With r²SCAN, we obtain for the (10-14) Mo6Ni7 surface (#166) an electron work function of 4.38 eV.
With r2SCANh, we obtain for chalcopyrite ZnSnAs2 a calculated minimum direct band gap of 0.81 eV and a crystal density of 5.51 g/cm3. When ZnSnAs2 (I-42d) is measured, the band gap is 0.67 eV and the density is 5.53 g/cm³ (chalcopyrite, pycnometric).
With r2SCAN+rVV10, we obtain for AlTeI (P21/c) a crystal density of 4.36 g/cm3, an E_hull (compound itself excluded from the hull) of -29 meV atom⁻¹ and a cohesion energy of 3.22 eV/atom.
With r²SCAN, we obtain for SrMg2Pd (Cmcm) a formation energy from the elements of -0.45 eV/atom.
Calculations on CaLaAlO4 (#12) with HSE yield a formation energy from the elements of -3.28 eV/atom.
Calculations on NbMo31O48 (R3) with r2SCAN+U yield a maximum atomic magnetic moment μ_max of 1.70 μB, a magnetization of 0.01 T and an abs(P(EF)) of 100 %.
With r²SCAN, we obtain for a neutral N vacancy in ZrNbN (P4/nmm) (N-rich) a defect formation energy of 3.72 eV.
With GGA-PBEsol, we obtain for CdGa7Al8Sb16 (#1) a bulk modulus of 52 GPa.
Calculations on Cs2PbTe3 (#62) with r2SCAN+rVV10 yield a volume of 42.9 Å^3/atom.
Calculations on Er4Sb3Se (#139) with r2SCAN+rVV10 (remark: 4f moments left out) yield a net spin moment of 0.00 μ_B/atom.
With r²SCAN, we obtain for Pb3Zr2TiO9 (#156) a crystal density of 7.92 g/cm3, an E_hull (compound itself excluded from the hull) of 36 meV atom⁻¹ and a cohesion energy of 5.98 eV/atom.
Calculations on C14 YMg2 with r²SCAN yield a crystal density of 2.93 g/cm3, an E_hull (compound itself excluded from the hull) of -7 meV atom⁻¹, a cohesion energy of 2.63 eV/atom and a density of states at the Fermi level of 0.90 per eV per atom.
Calculations on MgZr2N3 (#62) with r²SCAN yield an elongation of the equilibrium crystal shape of 1.01, a Wulff shape flatness of 1.02, an area-averaged γ of the equilibrium crystal shape (ECS) of 1.44 J m⁻², a formation energy E_f of 5 nm NPs of -1.587 eV/atom and a Wulff shape sphericity Ψ of 0.82.
With r²SCAN, we obtain for the (20-21) Sr17Cu18CdP18 surface (#164) a surface energy per unit area of 0.98 J m⁻².
With r²SCAN, we obtain for the (201) MnCu12Ga3 surface (#123) a surface energy per unit area of 1.63 J m⁻².
Calculations on the (001) beta′-MoO3 surface with r2SCAN+U yield an E_ads (H2O, metal/metalloid ion site) of -0.87 eV, an E_ads (CO, metal/metalloid ion site) of -0.34 eV and an E_ads(CO) − E_ads(H2O) on a metal or metalloid ion of 0.53 eV.
Calculations on LiPd7 (#225) with r²SCAN yield a formation energy from the elements of -0.16 eV/atom.
Calculations on Ce3Cr2N6 (#139) with r²SCAN yield a net spin moment of 0.00 μ_B/atom.
Calculations on Y3BiO6 (R-3) with HSE yield a calculated VBM–CBM gap of 3.84 eV.
With r2SCAN+rVV10, we obtain for the (110) surface of In4As3P (P-43m) a surface energy per unit area of 0.73 J m⁻².
Calculations on the (31-1) La4Zn2N surface (#12) with r²SCAN yield an electron work function of 2.64 eV.
Calculations on Gd3CoAl3Si2 (#189) with r²SCAN yield a volume of 19.2 Å^3/atom.
Calculations on ThMn2Si2 (#139) (double counting: fixed, kelvin: 600) with r2SCAN+DMFT at 600 K with a fixed double counting yield a magnetic-ion contribution to the states at the poorer edge of the DMFT gap (0 if there is no gap or a wide band sets it) of 0.00 %.
With r²SCAN, we obtain for La3Sn (Pm-3m) (elements: metals) a lowest antisite pair formation energy of 1.63 eV.
With r²SCAN, we obtain for interstitial Se in Ag4Zn3Al2 (P-1) (remark: with the framework broken) an interstitial selenium binding energy of -1.94 eV.
Calculations on tetradymite-type Bi2TeSe2 with optB86b-vdW yield a crystal density of 7.58 g/cm3 and an E_hull (compound itself excluded from the hull) of 37 meV atom⁻¹. Measurements on it find a density of 7.94 g/cm³ (skippenite, calculated from X-ray cell).
Calculations on the (201) Ta4Pd3Te16 surface (#12) with r2SCAN+rVV10 yield an electron work function of 4.83 eV.
Calculations on Zr2CBi2 (#166) with r2SCAN+rVV10 yield a shear modulus of 24 GPa and a tensile modulus of 63 GPa.
With HSE, we obtain for Li12PtPa3Se16 (#5) a calculated VBM–CBM gap of 0.99 eV.
With r2SCAN+rVV10, we obtain for TaSe4 (#124) a contribution of {001} to the surface area of the equilibrium crystal shape (ECS) of 0.0 %.
With r2SCAN+rVV10, we obtain for Cu3InO6 (#166) a net spin moment of 0.00 μ_B/atom.
Calculations on BeGeAs2 (I-42d) (put: donor, on: anion, density: saturated, kelvin: 300, level: r2scan) with py-sc-fermi, on r2SCAN's energies and band edges yield a base-10 logarithm of the donor concentration in solid solution (atoms/cm³) of 16.3.